DFT results

1. SiO2(101) surface (α-cristobalite) bearing 4.9 OH/nm² as single silanols, reaction O-Ni(EtCp)* + H2O → O-Ni(OH)* + EtCpH (co-reactant's ligand exchange; following O-H* + Ni(EtCp)2 → O-Ni(EtCp)* + EtCpH; the grafted Ni is bonded to one O and one OH of the surface), 1.63 nm² cell: transition-state theory on r²SCAN+rVV10 (remark: this method missed its lab check on barriers; a lower path may exist; the products lie above the transition state) log10(k/s⁻¹) from the adsorbed state at 300 °C 3.7, log10(k/s⁻¹) from the adsorbed state at 400 °C 5.1